trigonal Zr2VCN2 in #156
functional: DFT-PBE
remark: doubtful: it includes the strain energy of another functional's geometry
formation energy: -1.3 eV per atom

SrCaPd4P4 in Cmmm
functional: DFT (LDA)
formation energy: -0.9 eV per atom

TiTaW2 in P4mm
functional: DFT-PBEsol
formation energy: 0.0 eV per atom

BPSe4 in I-4
functional: DFT-PBE
remark: doubtful: it includes the strain energy of another functional's geometry
formation energy: -0.1 eV per atom

tetragonal ZrTi2C3 in #139
functional: DFT (LDA)
formation energy: -0.8 eV per atom

cubic LiHgN in #216
functional: DFT (LDA)
formation energy: 0.1 eV per atom

tetragonal MoCo2Ag in #123
functional: DFT-PBE
formation energy: 0.5 eV per atom

SrRu2P2 in I4/mmm
functional: DFT (LDA)
formation energy: -1.0 eV per atom

cubic Zr3TaC4 in #221
functional: PET-OMAD-S (machine-learned potential)
formation energy: -0.9 eV per atom

tetragonal InAl3P4 in #121
functional: DFT-PBEsol
formation energy: -0.5 eV per atom

rhombohedral W4Ti in #166
functional: DFT-PBEsol
formation energy: -0.1 eV per atom

L12 LaTl3
functional: DFT (LDA)
formation energy: -0.4 eV per atom
measured: formation enthalpy = -43.27 kcal/mol (AuCu3 type, 298 K, DTA)

orthorhombic Ta2CoNi in #47
functional: DFT-r2SCAN
formation energy: -0.1 eV per atom

rhombohedral Al2NP in #166
functional: DFT-PBE
formation energy: -0.5 eV per atom

rhombohedral SiTiN2 in #166
functional: vdW-DF-cx
remark: doubtful: it includes the strain energy of another functional's geometry
formation energy: -1.3 eV per atom

tetragonal RuO2 in #136
functional: DFT-PBEsol
formation energy: -1.1 eV per atom
measured: formation enthalpy = -72.8 kcal/mol (298 K)

tetragonal Ta2ZrC3 in #139
functional: PET-OMAD-S (machine-learned potential)
formation energy: -0.8 eV per atom

Ni3Si in Pm-3m
functional: AM05
formation energy: -0.5 eV per atom
measured: formation enthalpy = -149 kJ/mol (298 K)

tetragonal YPd2Si2 in #139
functional: DFT-PBEsol
formation energy: -1.0 eV per atom

HfZr2CN2 in P3m1
functional: DFT-PBEsol
formation energy: -1.6 eV per atom

cubic In4SbAs3 in #215
functional: DFT-PBE
formation energy: -0.2 eV per atom

trigonal MgCdSe2 in #156
functional: DFT-PBEsol
formation energy: -0.9 eV per atom

hexagonal NbCu in #194
functional: PET-OMAD-S (machine-learned potential)
formation energy: 0.6 eV per atom

tetragonal Ga2AlAs2Sb in #119
functional: DFT (LDA)
remark: doubtful: it includes the strain energy of another functional's geometry
formation energy: -0.3 eV per atom